First-principles data

Calculations on VBe4C3 (R-3m) with DFT (LDA) yield a depth of absorption at 30.4 nm by TDDFT of 30.7 nm, a depth of absorption at 58.4 nm by TDDFT of 8.3 nm, a reflectance at 30.4 nm by TDDFT of 0.60 % and a reflectance at 58.4 nm by TDDFT of 29.8 %.
Calculations on Li4MgGa (P6/mmm) with DFT-r2SCAN yield a density of 1.97 g/cm³, an energy above competing phases of 2 meV/atom, a cohesive energy of 1.99 eV/atom and a states at Fermi level of 0.34 per eV per atom.
With linear response in PBEsol, we obtain for LiCuAs (P4/nmm) an electron-phonon coupling λ of 0.28.
With r2SCAN+rVV10, we obtain for K2TlSb2 (Pnma) a magnetic moment of 0.00 μB/atom.
With DFT-r2SCAN, we obtain for Ta2N3 (R-3c) a formation energy of -1.19 eV/atom.
Calculations on HfTcBeB (Amm2) with DFT-r2SCAN yield a volume of 11.7 Å³/atom.
With PBEsol, harmonic, we obtain for TiNb2Ge2 (P4/mbm) (element: Ge) a root-mean-square displacement of Ge along one axis at 298 K by PBEsol of 0.059 Å.
With phonons alone in PBEsol, at 300 K, we obtain for SrCo2GeSi (I4mm) a mean free path of electrons at 300 K of 11.6 nm.
Calculations on SnF3 (Fm-3m) with an independent-particle absorption spectrum (r2SCAN, shifted to HSE06's gap) yield a birefringence at 589 nm of 0.000, a refractive index at 589 nm of 1.58 and a calculated height of the onset of absorption above the band gap of 0.56 eV.
Calculations on Na3NbSe4 (I-43m) with r2SCAN+rVV10 yield a density of 3.93 g/cm³ and a cohesive energy of 3.76 eV/atom.
With DFT-r2SCAN, we obtain for SrZrN2 (R-3m) an electron effective mass of 0.30 m_e.
With DFT-HSE06, we obtain for LuI2Br (P-1) a calculated band gap of 4.18 eV.